1. Mg3ZrCu8 in P3m1, Co substituting for Cu (site 1 of 4), 1 in 24: HSE06 substitutional energy 0.18 eV
2. BaScCuTe3 in Cmcm, Na replacing Ba (Na_Ba), 1 of 6 replaced: WC (remark: doubtful: it includes the strain energy of another functional's geometry) substitutional energy 2.29 eV